Compound, System, Theory, Remark, Result
CO adsorbed on W(110)-(2×1)-O with 0.5 ML O in threefold hollows, "molecular adsorbate, areal density 0.88 nm⁻²", RPA@PBEsol//r²SCAN+rVV10, not checked against measurements, binding energy to the surface (negative if bound) -0.84 eV
amorphous In-Ga oxide (In:Ga = 2:1), "In atom (bonded to 6 O; 3.32 Å from the defect) at an O vacancy holding one H (charge +1; as H on metal; the missing O was bonded to 1 In and 2 Ga; nearest metals Ga at 2.1 Å, Ga at 2.5 Å, In at 3.1 Å, Ga at 3.2 Å and Ga at 3.6 Å)", HSE06 on r²SCAN geometries, "such values missed their lab check, which had only other elements; a learned potential made the glass", ¹¹⁵In nuclear quadrupole coupling constant (C_Q) -240 MHz
cyclo[CH(SiCl3)CHCHCHCH]* → C5H5* + SiCl3* on the Si-terminated IrSi(011) surface (b < a < c), -, harmonic transition-state theory on optB88-vdW//rev-vdW-DF2, the same calculation in rev-vdW-DF2 missed its lab check on barriers, log10 of the rate constant of the forward reaction in s⁻¹ at 200 °C -0.9; log10 of the rate constant of the forward reaction in s⁻¹ at 300 °C 1.8; log10 of the rate constant of the forward reaction in s⁻¹ at 400 °C 3.8; log10 of the backward rate constant in site⁻¹ s⁻¹ at 300 °C and unit coverages -4.5; base-10 logarithm of the reactive sticking coefficient at 300 °C -3.0
amorphous Ga-Zn oxide (Ga:Zn = 1:1), "O atom (bonded to 2 Ga and 1 Zn; 3.82 Å from the defect) at interstitial H (charge -1; as a hydroxyl; nearest metals Zn at 2.3 Å, Ga at 2.3 Å, Ga at 2.5 Å, Ga at 3.2 Å and Zn at 3.3 Å)", LAK on r²SCAN geometries, "such values missed their lab check; a learned potential made the glass; it may ionize in a larger cell; metals trap two of the electrons, and in HSE06 such forms are almost never as stable as charge +1; includes a lasting rearrangement of the glass", nuclear quadrupole coupling constant C_Q of ¹⁷O 3.85 MHz
reaction MoO2F2(g) + e⁻ → MoO2F⁺(g) + F⁻(g) + e⁻, -, r²SCAN-D4//ωB97X-D3(BJ), not checked against measurements, 0 K thermochemical threshold energy 11.98 eV
reaction SiF2Cl2(g) + e⁻ → SiF2Cl⁺(g) + Cl⁻(g) + e⁻, -, r²SCAN-D4//ωB97X-D3(BJ), not checked against measurements, 0 K thermochemical threshold energy 9.93 eV
"NH2/NH-terminated amorphous Si3N4 (4.3 NH2/nm², 4.3 NH/nm²)", "reaction [C4H7O]H* + RuO4 → [C4H7O]ORuO2(OH)* at a full inhibitor layer of butanal (bound by butanal → C4H8O*; 0.9 per nm²), 1.16 nm² supercell", HSE06-D3(BJ)//r²SCAN+rVV10, not checked against measurements; its edge-sharing tetrahedra may be unusually reactive; its electronic state is in doubt; one patch of a glass that a learned potential made; the slab has a lower form, "energy of the transition state with respect to the separated reactants -0.06 eV; ETS − EIS, with the adsorbed state as initial state (IS) 0.67 eV"
"Ce-doped t-Hf0.5Zr0.5O2 (P42/nmc, 6.25% Ce on cation sites)", "Hf15Zr15Ce2O64 SQS supercell, one configuration, matched to the polar phase's (001) plane at -1% biaxial strain, own lowest-energy orientation", r²SCAN+rVV10, -, "effective coordination number around Ce 7.6; d_mean(Ce), bond length 2.286 Å; effective coordination number around Hf 6.6; d_mean(Hf), bond length 2.135 Å; effective coordination number around Zr 6.7; d_mean(Zr), bond length 2.153 Å"
gaseous WF5(NEt2), name: (diethylamido)pentafluorotungsten, binary-encounter-Bethe (BEB) theory on Hartree-Fock orbitals with an ωB97M-V threshold, not checked against measurements; Hartree-Fock's electronic state may differ from DFT's, electron-impact total ionization cross section (TICS) at 10 eV 0.00758 Å²; electron-impact total ionization cross section (TICS) at 12 eV 0.216 Å²; electron-impact total ionization cross section (TICS) at 15 eV 0.639 Å²; electron-impact total ionization cross section (TICS) at 20 eV 3.13 Å²; electron-impact total ionization cross section (TICS) at 30 eV 9.27 Å²; electron-impact total ionization cross section (TICS) at 50 eV 15.7 Å²
wurtzite GaN co-doped with Be (12.5% of cation sites) and Si (12.5% of cation sites), "stress-free, Ga36Be6Si6N48 SQS supercell, one configuration", r²SCAN+rVV10, this method missed its lab check, ε∞ (E ⊥ c) 5.15; optical dielectric constant along the c-axis 5.34
clean TiN(100) surface, "reaction [C4H9S]* + MoF6 → F* + [C4H9S]MoF5 at a full inhibitor layer of butanethiol (bound by BuSH → C4H9S* + ½ H2; 5.6 per nm²), less one molecule per cell,, A = 1.78 nm², P = 10 Pa", transition-state theory on r²SCAN+rVV10, "not checked against measurements; from a constrained structure, not a true saddle; the adsorbed precursor is ionized, so this holds only at about one per cell; the products lie above the transition state; the reference layer relaxed to a lower form; the top may be a constrained point on the way into the layer; with estimated vibrations", "log10(r_net / s⁻¹) per site at 250 °C, competing reactions neglected -15.0; log10(r_net / s⁻¹) per site at 400 °C, competing reactions neglected -7.0; log10(r_net / s⁻¹) per site at 550 °C, competing reactions neglected -2.0"
a-InGaZnO4 at a low density of 5.24 g/cm³, "In atom (neighbours O at 2.15, 2.23, 2.25, 2.30 and 2.47 Å; H at 1.75 Å; nearest metal Zn at 2.96 Å; 1.75 Å from the defect) at interstitial H (charge -1; as H on metal; nearest metals In at 1.7 Å, Ga at 2.7 Å, Zn at 3.0 Å, Zn at 3.3 Å and Ga at 3.5 Å)", r²SCAN ΔSCF, "not checked against measurements; a learned potential made the glass; usually not the lowest form at this charge; without the cell's charged background, about 0.2 eV higher per unit of positive charge", ΔEB(In 3d) with respect to the pristine-film In average -0.12 eV